crystal; space group; case; method; calculated band gap [eV]
CaAgSb; F-43m; -; r2SCAN-L; 0.3
Ca2GeS3; P-3m1; lattice parameters set to Ca2SnS3 values; B3PW91; 3.0
Zn5S2SeTe2; Cm; (001) biaxial strain, ε = +2%; GW (G0W0@r2SCAN); 2.3
ZrTaSeTe3; P3m1; (0001) plane strained biaxially by +1%, remaining dimensions unchanged; HISS+SOC; 0.0